Simulation summary

Task: estimate the r²SCAN on HSE06 geometries result for Co at the In position (Co_{In}) in cubic In₂O₃ (charge -1, spin 3/2, on the In site with 6 O at a mean 2.19 Å, about C2 symmetry, nucleus: In with 6 O at 2.16 to 2.21 Å, 3.78 Å from the atom with the most spin, mean of 2 alike).
Answer: CQ(¹¹⁵In) 146 MHz and Voronoi spin population of the atom 0.002 electrons

Q: What does r²SCAN on HSE06 geometries give for W at the In position complexed with Mg at the Zn position (W_{In}–Mg_{Zn}) in InGaZnO₄ [P2/m, no. 10] (Ga and Zn ordered in rows, charge +2, spin 1/2, on the In site with 6 O at a mean 2.19 Å, about C1 symmetry, nucleus: In with 6 O at 2.13 to 2.31 Å, 3.33 Å from the atom with the most spin) (remark: sensitive to the k-mesh)?
A: The CQ(¹¹⁵In) is 146 MHz and the Voronoi spin population of the atom is 0.003 electrons.